First-principles data

| crystal | symmetry | functional | result |
|---|---|---|---|
| AgInAl4Se8 | C2 | r²SCAN+rVV10 | hull distance 1 meV per atom; cohesive energy 3.89 eV atom⁻¹; mass per unit volume 4.52 g/cm3 |
| CsTaWO6 | Imma | r2SCAN | average Bader volume of Cs 36.4 Å^3; average Bader volume of Ta 8.9 Å^3; average Bader volume of W 8.5 Å^3; average Bader volume of O 14.4 Å^3 |
| Li3LaP2 | No. 164 | r2SCAN | number of electrons in occupied 5d states per La atom 2.0; number of electrons in occupied 4f states per La atom 0.2; La 4f-band center vs. VBM (occupied states) -1.13 eV; number of electrons in occupied 3p states per P atom 4.4; P 3p-band center vs. VBM (occupied states) -1.68 eV |
| Li4RuSiO6 | No. 5 | r2SCAN | effective density of states at the valence band edge at 300 K 1.8e+20 cm⁻³; separation of the two highest valence bands in the VBM spin channel 2.30 eV; splitting between the highest spin-up and highest spin-down valence states 0.65 eV |
| Na5WO4N | No. 36 | r2SCAN | hole eff. mass (a direction) 8.9 m_e; m_h* along c 13 m_e; m*_h,b 40 m_e |
| SrPd2ZnAl | No. 119 | r2SCAN | CIELAB lightness L* 87; CIELAB red-green coordinate a* 1; b* 15; C*_ab 15 |
| La2Ag2Ga3 | No. 12 | r2SCAN | minimum Ga–Ga interatomic distance 2.55 Å; NN Ag–Ga separation 2.70 Å; NN La–Ga separation 3.21 Å |
| C2H6O2N4 | No. 14 | r²SCAN+rVV10 | theoretical band-gap energy 3.09 eV |